First-principles data

1. α-Ge3N4: DFT-LDA (remark: doubtful: it includes the strain energy of another functional's geometry) formation energy from the elements -0.31 eV atom⁻¹ [lab value: Ge3N4 (phase not stated): formation enthalpy = -67 kJ/mol (298 K)]
2. Sn3Si3C2 (P3m1): DFT-LDA formation energy from the elements 0.30 eV atom⁻¹
3. Ni4AuAgSn4 (Pm): vdW-DF-cx (remark: doubtful: it includes the strain energy of another functional's geometry) formation energy from the elements -0.20 eV atom⁻¹
4. Al2PAs (R3m): DFT-LDA formation energy from the elements -0.56 eV atom⁻¹
5. Fe13Ni3 (P4/mmm): DFT (PBE) formation energy from the elements 0.02 eV atom⁻¹
6. Na2O (P63/mmc): DFT (PBE) formation energy from the elements -1.05 eV atom⁻¹ [lab value: Na2O (C1 (antifluorite), Fm-3m): formation enthalpy = -418 kJ/mol, or -1.444 eV/atom (298 K)]
7. Sc2In2GaN5 (Imm2): DFT (PBEsol) formation energy from the elements -0.74 eV atom⁻¹
8. KZnAs (P63mc): DFT (PBEsol) formation energy from the elements -0.35 eV atom⁻¹